Calculated properties

Cs3VO3(O2) in P212121 by r²SCAN → E_form -2.03 eV atom⁻¹
La₃CTe in Pnma by GGA-PBEsol → E_form -0.71 eV atom⁻¹
lead nickelate in P6₃/mmc by r2SCAN+U → E_form -0.93 eV atom⁻¹
theta-alumina by r²SCAN → E_form -3.30 eV atom⁻¹; vs experiment: Al2O3 (phase not stated): formation enthalpy = -1676 kJ/mol (298.15 K)
K2NiF4-type dicalcium silicate by PBE0 → E_form -3.01 eV atom⁻¹; vs experiment: Ca2SiO4 (orthorhombic): formation enthalpy = -2318 kJ/mol, or -3.432 eV/atom
WHf₁₁Y₁₂N₂₄ in P-3m1 by r²SCAN → E_form -1.90 eV atom⁻¹
Cr3Si2O8 in Cmce by HSE → E_form -2.45 eV atom⁻¹
CoTe3 in P21/c by r²SCAN → E_form -0.07 eV atom⁻¹
GaMn₂B₂ in R-3m by BEEF-vdW → E_form -0.29 eV atom⁻¹
AlBeHgCuTe₄ in Pc by r²SCAN → E_form -0.37 eV atom⁻¹
layered LiCrO2 in R-3m by r²SCAN → E_form -2.43 eV atom⁻¹
VLi₂S₂ in P-3m1 by r²SCAN → E_form -1.36 eV atom⁻¹
Pt₆La₂Si in R-3m by LDA → E_form -1.04 eV atom⁻¹
Cu₄KTeS₂ in P4/mmm by r²SCAN → E_form -0.48 eV atom⁻¹
TmAgSe2 in P212121 by r²SCAN → E_form -1.41 eV atom⁻¹
Ba₄CsSi₅ in Cmcm by r2SCAN+rVV10 → E_form -0.44 eV atom⁻¹
mercury in P6/mmm, no spin by r²SCAN → E_form -0.01 eV atom⁻¹
scheelite SrWO4 in I41/a by HSEsol → E_form -2.73 eV atom⁻¹; vs experiment: formation enthalpy = -1635 kJ/mol (298 K)
Ba₄Sr₃O₁₂ in I4/mmm by HSE → E_form -2.00 eV atom⁻¹
Mg₂AsN₃ in Cc by HSE → E_form -0.48 eV atom⁻¹
TiHf₃PoTe in P4mm by r2SCAN+D4 → E_form -0.47 eV atom⁻¹
Ag8C31N24S in P1 by r2SCAN+D4 → E_form 0.52 eV atom⁻¹
promethium hexaboride in Pm-3m by r²SCAN → E_form -0.54 eV atom⁻¹
Mg₁₁GdSi₁₂O₃₆ in Pmm2 by r2SCAN0 → E_form -2.84 eV atom⁻¹
GaBiY₂O₇ in P-1 by r²SCAN → E_form -2.55 eV atom⁻¹
Zr₄Hf₃Au₂N₆ in R-3m by r²SCAN → E_form -1.64 eV atom⁻¹
ZrY₂Ca₂KSb₂Te₂Br in P4/nmm by LDA → E_form -1.38 eV atom⁻¹
ZnNi₂Co₂ in I4/mmm by r²SCAN → E_form -0.07 eV atom⁻¹
ZrTl₄Te₄ in R-3 by r2SCAN+rVV10 → E_form -0.59 eV atom⁻¹
Sr5Nb16O32 in C2 by r²SCAN → E_form -2.75 eV atom⁻¹
Cd₃BaS₄ in P2/c by r²SCAN → E_form -1.14 eV atom⁻¹
Tc₃Ge in P4₂/mnm by GGA-PBEsol → E_form -0.13 eV atom⁻¹